When In$_2$Se$_3$ (indium sesquiselenide) (space group P$\bar{3}$m1, #164) is calculated with r2SCAN+rVV10, the in-plane (ab) electron effective mass is 0.22 m_0 and the electron effective mass along c is 0.32 m_0. Experimentally, In2Se3 (phase not stated) has an electron mass of 0.24 m_e.
When Sr$_2$FeWO$_6$ (SFWO) (space group P$\bar{1}$, #2) is calculated with r2SCAN+U, the effective mass of electrons at an angle of 2° to the crystallographic a axis is 0.98 m_0, the effective electron mass at 7° to the [01$\bar{1}$] direction is 3.2 m_0 and the effective electron mass at 28° to the [1$\bar{1}$$\bar{1}$] direction is 14 m_0.
We ran r2SCAN+rVV10 on C$_{17}$H$_{12}$BrFN$_2$O$_2$ (space group P$\bar{1}$, #2) and found that its effective mass of electrons at an angle of 19° to the crystallographic a axis is 2.2 m_0 and its m$_e$* at 20° from the (010) plane normal is 3.7 m_0.
When Mn$_2$Sb$_3$O$_6$Cl (space group P2/c, #13) is calculated with r2SCAN+U+rVV10, the conduction-band effective mass 5° off the bc-plane normal is 0.40 m_0, the m$_e$* at 5° from c is 1.4 m_0 and the electron effective mass along b is 1.9 m_0.